First-principles data

DFT-LDA gives a (110)-oriented tetragonal Hf3 Mn4 Ta1 surface (P4/mmm) (10.9 Å thin film) (remark: doubtful: it includes the strain energy of another functional's geometry) a γ_surf of 2.93 J/m². N12 gives a neutral Mg-on-Sc antisite defect (next to 12 Fe, 1 Mg and 3 Sc) in rhombohedral Fe8 Mg1 Sc3 (R3m) (36-atom supercell) a near-Fermi-level density of states (DOS, window half-width ≈ 0.4 eV) of 1.095 states/eV per atom, a near-EF spin polarization of -15.06 %, a total spin moment per cell of 36.81 Bohr magnetons and a maximum atom-resolved spin moment of 1.811 Bohr magnetons. DFT (PBEsol) gives a (110)-oriented tetragonal Ga1 Mo1 O4 surface (I4_1md) (6.9 Å thin film) (remark: doubtful) a γ_surf of 0.85 J/m². HSE12s predicts that a neutral Cu-on-Y antisite in Y2CuSe (R-3m) (28-atom cell) has a near-Fermi-level density of states (DOS, window half-width ≈ 0.4 eV) of 0.613 states/eV per atom. DFT (r2SCAN) predicts that a N-on-C substitution (next to 4 Si) in trigonal C2 Ge1 Si5 (P3m1) (1 out of 8) has a substitutional energy of 0.05 eV. MS2 predicts that a nanosheet of Bi1 In1 Sb2 Te6 (remark: doubtful) has an E_vac − E_CBM of 4.81 eV. hybrid DFT (HSE06) gives the (110) surface of Co4Ga3Ge (P4/mmm) (10.0 Å film) (remark: doubtful: it includes the strain energy of another functional's geometry) a γ_surf of 1.00 J/m². LAK gives monoclinic Hf1 O6 Si2 (C2/c) (remark: doubtful: it includes the strain energy of another functional's geometry) a formation enthalpy of -3.35 eV per atom. HSEsol predicts that a neutral vacancy on the Al sublattice (site 2 of 6) in orthorhombic Al6 Cu1 Ru3 (Amm2) (30-atom supercell) has a near-Fermi-level density of states (DOS, window half-width ≈ 0.4 eV) of 0.272 states/eV per atom. DFT (PBEsol) gives a (100)-oriented tetragonal Mg1 Rh1 Zr1 surface (P4/nmm) (16.2 Å thin film) a γ_surf of 1.96 J/m². sX-LDA predicts that monoclinic Ba1 I2 O6 (C2/c) has a calculated smallest direct gap of 4.928 eV. DFT (PBEsol) gives a Cl-on-N substitution in zinc-blende gallium(III) nitride (F-43m) (1 out of 16) (remark: doubtful) a substitutional energy of 4.12 eV. hybrid DFT (HSE06) gives a (100)-oriented tetragonal Be2 O7 Si1 Y2 surface (P-42_1m) (3.6 Å thin film) an ionisation energy of 7.09 eV. DFT (PBEsol) gives a (110)-oriented tetragonal Al1 Co4 Ti5 surface (P4/mmm) (6.1 Å thin film) a work function φ of 4.20 eV. r2SCAN+rVV10 predicts that a neutral O interstitial in BaGa2Si2 (Cmcm) (30-atom cell) has a near-Fermi-level density of states (DOS, window half-width ≈ 0.4 eV) of 0.141 states/eV per atom. r2SCAN+rVV10 predicts that a Mn-on-Sn substitution in alpha-PbO2-type stannic oxide (Pbcn) (dopant: Mn, 25%) has a total spin moment per cell of 3 Bohr magnetons and a maximum atom-resolved spin moment of 2.814 Bohr magnetons. r2SCAN+D3(BJ) predicts that Au4Ag7Sb (C2/m) has a formation enthalpy of -0.03 eV per atom. r2SCAN+D3(BJ) predicts that a nanosheet of rhombohedral S1 Sb2 Se2 (R3m) (N = 2 layers) (remark: doubtful) has an E_vac − E_CBM of 5.39 eV. DFT (PBEsol) predicts that a neutral Ag vacancy in AgCu3 (P4/mmm) (32-atom cell) has a near-Fermi-level density of states (DOS, window half-width ≈ 0.4 eV) of 0.299 states/eV per atom. hybrid DFT (HSE06) predicts that a neutral Ir-on-Sb antisite defect in orthorhombic Ir2 Sb1 Y5 (Fmmm) (32-atom supercell) has a near-Fermi-level density of states (DOS, window half-width ≈ 0.4 eV) of 0.669 states/eV per atom. optPBE-vdW gives a (11-20)-oriented hexagonal As1 Au1 Sr1 surface (P-6m2) (4.4 Å thin film) an E_vac − E_CBM of 3.32 eV. DFT (PBEsol) gives a neutral H interstitial in hexagonal Mo2 Se2 Te4 W1 (P-6m2) (36-atom cell, μi = μi(pure element)) (remark: doubtful: it includes the strain energy of another functional's geometry) a defect formation energy of 0.39 eV. DFT (PBEsol) predicts that a neutral Cu-on-Pt antisite in Pt2NiCu5 (Pbam) (32-atom cell, from the pure elements) has a defect formation energy of 0.43 eV. MACE-MPA-0 (machine-learned potential) predicts that a (101)-oriented tetragonal Al1 Co5 Ga4 surface (P4/mmm) (8.3 Å thin film) has a γ_surf of 2.24 J/m². SCAN0 gives a Mo-on-vanadium substitution in trigonal Mg1 O9 Sr3 V2 (P-3m1) (1 out of 6) a total spin moment per cell of 1 Bohr magnetons and a maximum atom-resolved spin moment of 0.902 Bohr magnetons. DFT (r2SCAN) gives a Nb-on-Zn substitution in cubic zinc telluride (F-43m) (1 out of 16) a total spin moment per cell of 3 Bohr magnetons and a maximum atom-resolved spin moment of 1.981 Bohr magnetons. DFT (PBEsol) gives Ge substituting for Sn (site 2 of 2) in Sr9Sn3O2 (P-3m1) (1 in 6) a substitutional energy of 0.69 eV. DFT (PBEsol) gives a (110)-oriented tetragonal Al1 La3 Zn2 surface (P4/mmm) (10.4 Å thin film) a work function φ of 2.94 eV. hybrid DFT (HSE06) gives a (10-10)-oriented hexagonal Mg3 Pd2 Pt1 Y3 surface (P-62m) (19.0 Å thin film) (remark: doubtful: it includes the strain energy of another functional's geometry) a γ_surf of 1.17 J/m². N12 predicts that a Ge-on-Pb substitution (site 3 of 3) in orthorhombic Pb5 Sn3 Te8 (Cmmm) (1 out of 10) (remark: doubtful: the cells may differ in a second way, such as a distortion that only some of them made, so their differences needn't come from the stated change) has a substitutional energy of 0.63 eV. DFT (PBEsol) predicts that Lu substituting for Ho in Ho2CN2O2 (P-3m1) (1 in 8) has a substitutional energy of -0.45 eV. r2SCAN+D3(BJ)-ATM predicts that the (11-20) surface of MgCdSeTe (R3m) (8.8 Å film) (remark: doubtful: it includes the strain energy of another functional's geometry) has a γ_surf of 0.42 J/m².